First-principles data

We ran r2SCAN on Cu2AuZn3 [Cmmm] (remark: metallic, and in good metals electrons carry most of the heat) and found that its ratio of bulk modulus to shear modulus is 3.71, its longitudinal sound velocity is 4.15 km s⁻¹, its transverse sound velocity is 1.85 km s⁻¹, its mean acoustic wave velocity is 2.08 km s⁻¹, its Θ_D is 260 K and its glass limit of κ_lat is 0.77 W m⁻¹ K⁻¹.
When Ni2CoMn3(PO4)6 [P1] is calculated with r2SCAN+U shifted to the HSE06 gap, the n(589 nm) at 47° from the b axis is 2.08, the refractive index for 589 nm light polarised at an angle of 53° to the a-axis is 2.26 and the n (λ = 589 nm, E at 9° to c) is 2.26.